Calculated properties

When GeSbF5 in P1, no. 1 is calculated with HSE06, the computed E_gap is 5.58 eV.
We ran HSE03 on Fe4ZnGa3 in R-3m, no. 166 and found that its computed E_gap is 0.00 eV.
When Y4InGaN2 in P-6m2 is calculated with PBEsol+SOC, the computed E_gap is 0.00 eV.
When γ-lanthanum is calculated with HSE06, the computed E_gap is 0.00 eV. Experimentally, it has a band gap of 0 eV (γ, metallic, no gap).